{"formula": "Y4RuRh", "sg": "I41/amd", "xc": "r2SCAN", "Y-4d N(EF) per eV per Y atom": 0.64, "Ru-4d N(EF) per eV per Ru atom": 0.20, "Rh-4d N(EF) per eV per Rh atom": 0.095}
{"formula": "Ce2BiON", "sg": "I-4m2", "xc": "r2SCAN", "nearest-neighbour Ce–N distance [Å]": 2.30, "nearest-neighbour Ce–O distance [Å]": 2.30, "nearest-neighbour Ce–Bi distance [Å]": 3.58}
{"formula": "YIr2Al5", "sg": "Immm", "xc": "r2SCAN", "Y-4d N(EF) per eV per Y atom": 0.48, "Ir-5d N(EF) per eV per Ir atom": 0.44, "Al-3p N(EF) per eV per Al atom": 0.33}
{"formula": "Hf4Nb2C3S3", "sg": "C2/c", "xc": "r2SCAN", "EFG Vzz (Nb) [×10²¹ V/m²]": 2.82, "EFG asymmetry parameter η at the Nb site": 0.24, "absolute value of eQV_zz/h at the niobium nucleus [MHz]": 21.8, "highest nuclear quadrupole resonance frequency of niobium [MHz]": 3.62}
{"formula": "C22H26CdCl2N6O12", "sg": "P-1", "xc": "r²SCAN+rVV10", "mean net atomic charge of N from Bader analysis [e]": -1.31, "mean net atomic charge of H from Bader analysis [e]": 0.26, "mean net atomic charge of Cd from Bader analysis [e]": 1.39, "mean net atomic charge of C from Bader analysis [e]": 0.29, "mean net atomic charge of O from Bader analysis [e]": -1.12, "mean net atomic charge of Cl from Bader analysis [e]": 3.32}
{"formula": "Ca3Cu2Ga9", "sg": "Immm", "xc": "r2SCAN", "calculated Eg [eV]": 0.00}
{"formula": "K4PaNb3O12", "sg": "Im-3m", "xc": "HSE06", "calculated Eg [eV]": 3.45}
{"formula": "MgAl", "sg": "Cmcm", "xc": "r2SCAN", "EFG Vzz (Mg) [×10²¹ V/m²]": -0.22, "EFG asymmetry parameter η at the Mg site": 0.25, "absolute value of eQV_zz/h at the magnesium nucleus [MHz]": 1.08, "highest nuclear quadrupole resonance frequency of magnesium [MHz]": 0.320, "EFG Vzz (Al) [×10²¹ V/m²]": 1.35, "EFG asymmetry parameter η at the Al site": 0.32}
{"formula": "BaCaBr4", "sg": "P2/c", "xc": "HSE06", "calculated direct band gap [eV]": 5.74, "bandgap calculated with spin–orbit coupling (SOC) [eV]": 5.59, "calculated lowest direct bandgap including spin-orbit interaction [eV]": 5.59}
{"formula": "Cs6AuH2Br3", "sg": "C2/m", "xc": "r²SCAN+rVV10", "average Bader volume of Cs [Å³]": 41.8, "average Bader volume of Au [Å³]": 47.5, "average Bader volume of H [Å³]": 24.6, "average Bader volume of Br [Å³]": 47.7}
{"formula": "Sc2AgIn", "sg": "P4/mmm", "xc": "r2SCAN", "imaginary part of the interband dielectric function at 0.5 eV": 14, "imaginary part of the interband dielectric function at 0.75 eV": 16, "imaginary part of the interband dielectric function at 1 eV": 18, "imaginary part of the interband dielectric function at 1.25 eV": 19, "imaginary part of the interband dielectric function at 1.5 eV": 16, "imaginary part of the interband dielectric function at 2 eV": 14}
{"formula": "RbIn2NpBr6", "sg": "R3", "xc": "r²SCAN+rVV10 shifted to the HSE06 gap", "ordinary-ray index of refraction at a wavelength of 589 nm": 1.93, "refractive index n in the crystallographic c direction at λ = 589 nm": 1.92}
{"formula": "Ni(NO3)2·4H2O", "sg": "P-1", "xc": "r²SCAN+U+rVV10", "energy above hull (E_hull) [meV per atom]": 0.0, "mass density [g/cm³]": 2.36}
{"formula": "C6H3Cl3O", "sg": "P21/c", "xc": "r²SCAN+rVV10", "nearest-neighbour H–O distance [Å]": 0.97, "nearest-neighbour C–H distance [Å]": 1.08, "nearest-neighbour C–O distance [Å]": 1.34, "C–C nearest-neighbor distance [Å]": 1.38, "nearest-neighbour C–Cl distance [Å]": 1.72}
{"formula": "Na2BeSiS4", "sg": "I-4", "xc": "r2SCAN", "electron band mass [m_e]": 0.68}
{"formula": "Hf5Co4Pt", "sg": "P4/mmm", "xc": "r2SCAN", "n(Hf 5d) per atom summed over filled states": 3.1, "centre of gravity of the occupied Hf 5d states with respect to the Fermi energy [eV]": -2.75, "n(Co 3d) per atom summed over filled states": 7.7, "centre of gravity of the occupied Co 3d states with respect to the Fermi energy [eV]": -2.58, "n(Pt 5d) per atom summed over filled states": 8.9, "centre of gravity of the occupied Pt 5d states with respect to the Fermi energy [eV]": -4.39}
{"formula": "Al2W3O12", "sg": "Pbcn", "xc": "r2SCAN", "bulk modulus K [GPa]": 55}
{"formula": "SnSb11", "sg": "P3m1", "xc": "r²SCAN+rVV10", "average Bader volume of Sn [Å³]": 27.2, "average Bader volume of Sb [Å³]": 30.7}
{"formula": "Sc8Ru2Pd", "sg": "Imm2", "xc": "r2SCAN", "bulk modulus K [GPa]": 88}
{"formula": "BaSrCuAl", "sg": "R3m", "xc": "r²SCAN+rVV10", "cell volume per atom [Å3/atom]": 35.6}
{"formula": "LaYPdPt", "sg": "Amm2", "xc": "r2SCAN", "ΔEf [eV atom⁻¹]": -1.09}
{"formula": "KLiRuF6", "sg": "P312", "xc": "r2SCAN", "magnetization [T]": 0.17}
{"formula": "Ca3PdSn5", "sg": "P-62m", "xc": "r2SCAN", "cell volume per atom [Å3/atom]": 26.1}
{"formula": "La4CoAu2", "sg": "C2/m", "xc": "r2SCAN", "unscreened free-carrier plasma energy ħω_p [eV]": 2.73, "lowest unscreened intraband plasma energy over electric-field directions [eV]": 2.27, "lowest plasmon energy [eV]": 11.24, "plasmonic quality factor −ε1/ε2 at 633 nm": 0.34, "absorptance averaged over the solar spectrum in the opaque limit [%]": 39, "visible transmittance T_vis at a film thickness of 10 nm [%]": 29}